otherwise H-passivated (110) surface of Si, band of the rock of AsH2 bonded to Si (mixed with the bend of SiH bonded to three Si; one mode per cell) at the reacting site after the step AsH3(g) → AsH2* + H* (at two bonded surface atoms (bare Si and bare Si)), 1.3 nm² cell
functional: rev-vdW-DF2
remark: not checked against measurements; the product may have lower forms
IR band intensity per simulation cell (electric field along the surface normal): 0.3 km/mol

α-cristobalite SiO2(101) slab bearing 4.9 single silanols (≡Si-OH) per square nanometer of surface, band of the Si-O stretch of OH bonded to Si (mixed with the motion of the slab's own bonds; the higher in wavenumber of 2 such; one mode per cell) at the reacting site after the step O-H* + SiMe2(NMe2)2 → O-SiMe2(NMe2)* + HNMe2, 1.6 nm² cell
functional: DFT (PBEsol)
remark: not checked against measurements; the product may have lower forms; rough, from few k-points
integrated IR absorption intensity per cell, summed over both in-plane polarisations: 130 km/mol

β-Si3N4(0001) with 6.0 Cl and 6.0 NH per nm², band of the bend of NH bonded to two Si (mixed with the antisymmetric Si-N stretch of NH bonded to two Si; 9 modes per cell), 1.5 nm² cell
functional: r2SCAN+rVV10
remark: not checked against measurements
IR band intensity per simulation cell (electric field along the surface normal): 110 km/mol

hydroxylated (0001) surface of α-Al2O3 at a bridging OH coverage of 15.3 nm⁻², band of the bend of OH bonded to two Al and Hf (the lower in wavenumber of 2 such; 2 modes per cell) at the reacting site after the step O-HfCl3* + H2O → O-HfCl2(OH)* + HCl (earlier: HfCl4 binds at O-H and loses Cl as HCl), 1.4 nm² cell
functional: DFT (PBEsol)
remark: not checked against measurements; the product may have lower forms; less sure, as it couples to atoms that were held; rough, from few k-points
integrated IR absorption intensity per cell, summed over both in-plane polarisations: 890 km/mol

(-111) facet of monoclinic HfO2 hydroxylated to 2.3 terminal and 2.3 bridging OH sites per nm², band of the Hf-O stretch of OH bonded to two Hf (mixed with the skeletal bend at Hf bonded to three Cl and three O; one mode per cell) at the reacting site after the step O-H* + HfCl4 → O-HfCl3* + HCl, 1.3 nm² cell
functional: r2SCAN+rVV10
remark: not checked against measurements; the product may have lower forms; less sure, as it couples to atoms that were held
IR band intensity per simulation cell (electric field along the surface normal): 4.7 km/mol

clean, 2×1-reconstructed (001) face of germanium, band of the rock of SiH3 bonded to Si (2 modes per cell) at the reacting site after the step Si2H6(g) → Si2H5* + H* (at neighbouring atoms of two dimers in one row (bare Ge and bare Ge)), 2.6 nm² cell
functional: rev-vdW-DF2
remark: not checked against measurements; the product may have lower forms
IR band intensity per simulation cell (electric field along the surface normal): 5.3 km/mol

saturated AlN(10-10) with one Al–NH2 bond per topmost Al and one N–H bond per topmost N, band of the rock of NH2 bonded to Al (mixed with the Al-N stretch of NH2 bonded to Al; 4 modes per cell) at the reacting site before the step N-H* + Hf(NMe2)4 → N-Hf(NMe2)3* + HNMe2, 0.9 nm² cell
functional: DFT (PBEsol)
remark: not checked against measurements; less sure, as it couples to atoms that were held; rough, from few k-points
integrated IR absorption intensity per cell, summed over both in-plane polarisations: 390 km/mol

bare Ru(0001), band of the in-plane vibration of H bonded to three Ru (4 modes per cell) at the reacting site after the step H2 → H* + H* (H2 dissociates at a bond to H), 1.0 nm² cell
functional: r2SCAN+rVV10
remark: not checked against measurements; the product may have lower forms
IR band intensity per simulation cell (electric field along the surface normal): 0.0 km/mol

hydroxylated (010) β-Ga2O3 (OH coverage: 5.8 nm⁻² terminal, 5.8 nm⁻² bridging), band of the bend of OH bonded to two Ga (the 2nd highest in wavenumber of 6 such; 4 modes per cell), 1.4 nm² cell
functional: r2SCAN+rVV10
remark: not checked against measurements; noisy force constants
IR band intensity per simulation cell (electric field along the surface normal): 13 km/mol